DFT results

FeB₄ (iron tetraboride) (Pnnm) by r2SCAN meta-GGA → D(E_F) 0.29 per eV per atom
Nb2RuZn3 (P63/mmc) by r2SCAN meta-GGA → D(E_F) 0.73 per eV per atom